r²SCAN run on Ga2Si2O7 [C2/m], -3.6% axial strain in the [001] direction finished: calculated band gap = 4.42 eV
LDA run on Mn2CoGe [F-43m], at 8 GPa finished: calculated band gap = 0.00 eV
LDA run on Zr4Li [C2/m] finished: calculated band gap = 0.00 eV
HSE06+D3(BJ) run on C16H12N8Te2 [P-1] finished: calculated band gap = 2.74 eV
GLLB-SC run on CdZn3SSe3 [Cm] finished: calculated band gap = 2.10 eV
HSE run on MoSiO2 [P3m1], at p = 2 GPa finished: calculated band gap = 0.00 eV
HSE run on HfTiZr4Si4 [P4/m], ε_biax = +2% in the (001) plane finished: calculated band gap = 0.00 eV
rSCAN run on Hf3ZrAs4O2 [Amm2] finished: calculated band gap = 0.00 eV
HSE06+D3(BJ) run on C8H6P2O2Te4 [P-1], at p = 1.5 GPa finished: calculated band gap = 0.00 eV
GGA-PBEsol run on ZrMoSi [Pnma], -1% biaxial strain in the (100) plane finished: calculated band gap = 0.00 eV
GGA-PBEsol run on Sc2IrCo [Fm-3m] finished: calculated band gap = 0.00 eV
HSE run on CsTlF2 [Amm2], on the lattice of RbTlF2 finished: calculated band gap = 4.14 eV
r²SCANh run on Cs2NiBi2 [Cmcm], on the lattice of Cs2PdBi2 finished: calculated band gap = 1.07 eV
r²SCAN run on Sr6AgIn [I4/mmm], +1.5% strain along [110], no Poisson relaxation finished: calculated band gap = 0.00 eV
r²SCAN+rVV10 run on HfMn2Ni9 [I4/mmm], ordered I4/mmm structure with 67% unlike-atom pairs finished: calculated band gap = 0.00 eV
PBEsol0 run on Al6AsN5 [P31m] finished: calculated band gap = 4.74 eV